1. PtSSe (R-3m), [1-100], [0001] shear strain component = +3.6%: HSE06+D3(BJ) calculated band gap 0.19 eV